With rev-vdW-DF2, we obtain for ScI3_ad on the Al3Sc(111) facet terminated by both Al and Sc and already bearing H adatoms at an areal density of 10.3 nm⁻² (surface cell area 1.16 nm²) a d(Sc_ads–Al_surf), shortest of 2.92 Å, a d(I_ads–Sc_surf), shortest of 3.03 Å and a maximum Sc-I bond length within the adsorbate of 2.81 Å.